DFT results

Task: estimate the v2-sregTM result for a Ge atom occupying a C lattice site ($\mathrm{Ge_{C}}$) (next to 4 Si) in HfWSi$_{2}$C$_{4}$ (space group P3m1) (1 in 16).
Answer: density of states within about 0.4 eV of the Fermi level 0.354 states/eV per atom

Q: What does DFT-PBEsol give for InBiTe$_{2}$ (space group R$\bar{3}$m) (remark: without LO-TO splitting)?
A: The top optical phonon is 105 cm-1.

Task: estimate the r²SCAN+D3(BJ)-ATM result for CsCl-type CaPd.
Answer: energy of formation -0.68 eV/atom

Task: estimate the N12 result for a neutral Ta vacancy ($\mathrm{V_{Ta}}$) (next to 12 Co and 4 Ta) in Ta$_{3}$NbCo$_{8}$ (space group P$\bar{4}$m2) (24-atom cell).
Answer: density of states within about 0.4 eV of the Fermi level 1.597 states/eV per atom, spin polarisation near the Fermi level -12.93 %, net spin moment of the cell 5.449 μB and largest spin moment on one atom 0.442 μB

Task: estimate the EV93 result for a neutral Ni antisite on the Co site ($\mathrm{Ni_{Co}}$) in CoNi$_{4}$Cu$_{3}$ (space group P2/m) (32-atom cell).
Answer: density of states within about 0.4 eV of the Fermi level 1.186 states/eV per atom, spin polarisation near the Fermi level -51.39 %, net spin moment of the cell 12.06 μB and largest spin moment on one atom 1.795 μB

Task: estimate the DFT-PBEsol result for CoNi$_{5}$PdSb (space group I2$_{1}$2$_{1}$2$_{1}$).
Answer: calculated band gap 0.00 eV

Q: What does DFT (LDA) give for the CdO(110) surface (space group Pm$\bar{3}$n) (8.8 Å film)?
A: The ionization energy is 5.93 eV.

Q: What does hybrid DFT (HSE06) give for the BaPdAg$_{2}$(11$\bar{2}$0) surface (space group R$\bar{3}$m) (4.6 Å film)?
A: The density of states within about 0.2 eV of the Fermi level is 0.373 states/eV per atom.

Q: What does DFT-PBEsol give for LaAgCuGe$_{2}$ (space group I$\bar{4}$m2)?
A: The elastic constant C33 is 158.7 GPa, the elastic constant C44 is 62.72 GPa, the Poisson's ratio (Hill average) is 0.275, the longitudinal speed of sound in a polycrystal is 4.610 km/s, the transverse speed of sound in a polycrystal is 2.567 km/s and the elastic Debye temperature is 319.1 K.

Task: estimate the DFT (r2SCAN) result for a N atom occupying a C lattice site ($\mathrm{N_{C}}$) (site 2 of 7) in Sn$_{2}$Si$_{6}$C$_{7}$Ge (space group Cm) (1 in 14).
Answer: substitution energy -0.02 eV

Q: What does DFT (r2SCAN) give for Ca$_{3}$NiMnO$_{6}$ (space group R$\bar{3}$c) (remark: not the ground state)?
A: The volume is 11.5 Å³/atom.

Task: estimate the HISS result for the Pb$_{5}$Se$_{4}$Te(001) surface (space group I4/mmm) (15.4 Å film).
Answer: electron affinity 3.81 eV